Calculated properties

According to r²SCAN, a neutral missing arsenic atom in Al$_{2}$BP$_{2}$As in P3m1 (54-atom simulation cell) has a calculated largest E$_{g}$ near the Fermi energy of 0.337 eV and a calculated gap between the highest occupied and lowest unoccupied levels of 0.000 eV.
At the AM05 level, Ca$_{8}$PtIn$_{2}$ (001) in C2/m (13.5 Å thick) (remark: doubtful: it includes the strain energy of another functional's geometry) shows a specific surface energy of 0.88 J/m^2.
At the r²SCAN level, Cs4K3RbHg4Te4 in P222 shows an electron effective mass of 0.52 m_0.
According to r2SCAN+rVV10, ZrNi$_{2}$Si (10$\bar{1}$0) in P6$_{3}$/mmc (10.2 Å thick) has a specific surface energy of 3.01 J/m^2.
At the r²SCAN level, boron substituting for phosphorus in Nb$_{4}$CoP in P4/mcc (site fraction 1/4) shows a DOS within ~0.4 eV of E$_{F}$ of 0.824 states/eV per atom.
According to r2SCAN-L, a neutral Nb vacancy (site 1 of 2) in Ti4TaNb3C8 in C2/m (48-atom cell, from the pure elements) (remark: doubtful: it includes the strain energy of another functional's geometry) has an energy of formation of 5.34 eV.
According to r²SCAN, CaV$_{2}$O$_{5}$ in Cmcm has a total magnetic moment per atom of 0.25 μB per atom.
According to vdW-DF, LiScTiRuO$_{6}$ in P2$_{1}$ has a total magnetic moment per atom of 0.20 μB per atom.
At the GGA-PBEsol level, the (110) surface of NbNiCuAl in F-43m (10.6 Å film) shows a specific surface energy of 2.03 J/m^2.
According to HSE, Rb$_{2}$NiCl$_{5}$ (100) in I4mm (10.5 Å thick) has a specific surface energy of 0.12 J/m^2.
According to GGA-PBEsol, the (110) surface of half-Heusler LuPtSb in F-43m (6.8 Å film) has an avg. NN distance r$_{NN}$ of 2.729 Å, a geometric slab thickness excluding atomic radii of 4.891 Å and a minimum nearest-neighbour distance of 2.662 Å.
At the HSE level, a neutral zinc-on-iridium antisite defect in YIrZn in Cmcm (36-atom simulation cell) shows a DOS within ~0.4 eV of E$_{F}$ of 0.384 states/eV per atom.